Calculations on ordered Cd₀.₂Zn₀.₈Te [P3m1, #156] with r²SCAN+rVV10 yield an energy separation between the two highest valence bands of 0.00 eV.

With r²SCAN+rVV10 shifted to the HSE06 gap, we obtain for NaAgPb2Br6 [R3] a long-wavelength index of refraction of 2.09, an electronic part of the relative permittivity (εel) of 4.36, an index of refraction n for 589 nm light of 2.18, an optical birefringence (λ → ∞) of 0.029, a birefringence (λ = 589 nm) of 0.035 and a constringence of 16.